Crystal	Symmetry	Case	Method	Remark	Result	observed
Al4As4InSb	#44	+0.5% biaxial strain in the (001) plane	DFT-HSE06	-	calculated minimum direct band gap 1.642 eV	-
Ba2ZnSeO6	Fm-3m	+2.4% biaxial strain in the (001) plane	r2SCAN+D3(BJ)	-	calculated minimum direct band gap 0.333 eV	-
AsMgNa	#129	-	rSCAN	-	calculated minimum direct band gap 1.646 eV	-
Ga4HgP4S	#160	-	DFT-HSE06	-	calculated minimum direct band gap 2.061 eV; hole eff. mass (directional harmonic avg.) 0.239 m_0	-
Cd2Mg3O6Zn	#38	-	DFT-HSE06	-	calculated minimum direct band gap 2.760 eV; hole eff. mass (directional harmonic avg.) 2.037 m_0	-
Mg2NaRbSb2	#99	on the lattice of RbNaMg2As2	DFT-r2SCAN	-	calculated minimum direct band gap 1.613 eV	-
magnesium nitride	#194	+1% biaxial strain in the (0001) plane	DFT (LDA)	-	calculated minimum direct band gap 1.417 eV	unstrained Mg3N2 (anti-bixbyite, Ia-3): band gap 2.8 eV
AgBeCuGeS4	#82	on the lattice of BeCuAgGeSe4	DFT-HSE06	-	calculated minimum direct band gap 1.376 eV	-
InN2Sc	#12	+2.4% uniaxial strain along [001]	DFT (LDA)	-	calculated minimum direct band gap 1.450 eV	-
pentalithium gallate	#10	on the lattice of Li5InO4	DFT (LDA)	-	calculated minimum direct band gap 3.053 eV	-
Al2GaN4Sc	#65	-	B1WC	-	calculated minimum direct band gap 3.501 eV	-
TeS2	R-3m	+2.4% uniaxial strain along [11-20]	HSE06+D3	-	calculated minimum direct band gap 1.036 eV; E_strain 4.048 meV atom⁻¹; tension-positive uniaxial stress 2.114 GPa	-
CdF6Si	#148	-2% biaxial strain in the (10-10) plane	DD-PBE0	-	calculated minimum direct band gap 11.57 eV	-
CdCu2S2SnTe2	#42	at 2 GPa	DFT-HSE06	-	calculated minimum direct band gap 0.620 eV	-
HgPbSe2	#160	-	GLLB-SC	-	calculated minimum direct band gap 1.199 eV	-
Ga4AsPSb2	I-4	+1% uniaxial strain along [100]	DFT-HSE06	-	calculated minimum direct band gap 1.182 eV; E_strain 0.622 meV atom⁻¹; tension-positive uniaxial stress 0.804 GPa	-
InLi5O4	#10	-	DFT-PBEsol	-	calculated minimum direct band gap 3.423 eV	-
Al2AsBP2	#119	-1.6% biaxial strain in the (001) plane	MS2	-	calculated minimum direct band gap 1.353 eV	-
Ag2La2S5SeSr2	#8	-	DFT-r2SCAN	-	calculated minimum direct band gap 1.466 eV	-
CaF6HgSr	#44	-	DFT-PBEsol	-	calculated minimum direct band gap 3.026 eV	-
Al2As2BP	#156	at 12 GPa	DFT-PBEsol	doubtful: the gap is so narrow that the bands may be crossed or inverted	calculated minimum direct band gap 0.537 eV	-
AgAuS	#11	+1% biaxial strain in the (100) plane	r2SCAN+rVV10	-	calculated minimum direct band gap 0.381 eV	-
Ca2SnTe3	#71	-	HSEsol	-	calculated minimum direct band gap 1.530 eV	-
VRhSn	F-43m	on the lattice of TaRhSn	N12-SX	-	calculated minimum direct band gap 1.573 eV	-
Al3NP2	#156	-3% biaxial strain in the (0001) plane, other dimensions held	DFT-HSE06	-	calculated minimum direct band gap 0.800 eV; E_strain 24.27 meV atom⁻¹; direction-averaged in-plane stress σip (positive for tension) -8.247 GPa	-
CaPdF6	Fm-3m	-	DFT-HSE06	-	calculated minimum direct band gap 4.418 eV	-
B4P3N	Imm2	+3% biaxial strain in the (010) plane	DD-RSH-CAM	-	calculated minimum direct band gap 1.269 eV	-
AuCuF6	#148	-	HLE17	-	calculated minimum direct band gap 0.403 eV	-
Ca4SSe3	#65	-1.2% biaxial strain in the (001) plane	DFT-HSE06	-	calculated minimum direct band gap 2.999 eV	-
Ge2SiSn	#115	-2.25% biaxial strain in the (001) plane	PBE0	-	calculated minimum direct band gap 1.539 eV	-
B1 rubidium chloride	-	-	DD-RSH-CAM	-	calculated minimum direct band gap 8.697 eV	band gap 8.2 eV (rocksalt, 80 K, direct, Γ15(3/2)-Γ1 interband threshold, optical absorption)
CsF6RbTe	#143	-	DFT-HSE06	-	calculated minimum direct band gap 6.236 eV	-